DFT results

| compound | space group | experiment | method | result |
|---|---|---|---|---|
| BaBAsO5 | P3121 | - | a search for surface states (r2SCAN) | calculated band gap of the surface at the semilocal level 4.39 eV |
| Gd3Ga5O12 | No. 230 | density 7.087 g/cm³ (garnet) | r2SCAN | density ρ 7.10 g/cm^3; decomposition energy (negative if stable) -44 meV atom⁻¹; crystal binding energy relative to isolated atoms 5.79 eV atom⁻¹ |
| CaBe15Se16 | No. 164 | - | HSE06 | calculated electronic band gap 2.05 eV |
| NaLaO(SO4) | P21/c | - | r2SCAN | density ρ 4.30 g/cm^3; decomposition energy (negative if stable) 40 meV atom⁻¹; crystal binding energy relative to isolated atoms 5.26 eV atom⁻¹ |